formula; symmetry; case; functional; remark; mean Fermi velocity [×10⁵ m/s]
Ta2NiSe7; C2/m; r2SCAN-relaxed structure, b < a < c; DFT-PBEsol; without dispersion, so weakly bound layers or chains may lie too far apart; 3.09